Computed values

A C interstitial neighboring a N interstitial in diamond cubic Si [Fd-3m] (charge 0, Cs symmetry, local vibrational mode: the 2nd highest of 6, shared by the defect's N and C) was studied in HSE06 at r²SCAN's lattice, where its harmonic frequency calculated in the 64-atom host supercell with one k-point equals 1019 1/cm. The band of the bend of CH bonded to two C and Ru (mixed with the skeletal bend at CH bonded to two C and Ru; the 5th highest in wavenumber of 5 such; 6 modes per cell) at the reacting site after the step O-H* + Ru(EtCp)(dmpd) → O-Ru(EtCp)* + Hdmpd (dmpd = 2,4-dimethylpentadienyl) on α-cristobalite SiO2(101) with 4.9 single silanols per nm² (1.6 nm² cell) was studied in DFT (PBEsol) (remark: such values missed their lab check in r2SCAN+rVV10; the product may have lower forms), where its intensity-weighted band center in the harmonic approximation equals 820 1/cm.